DFT results

At the r²SCAN level, gallium aluminum selenide (GaAlSe3) (space group #9) (fixed GaAlS3 cell) shows a frequency of the highest optical mode at Γ in the computed cell of 440.2 1/cm.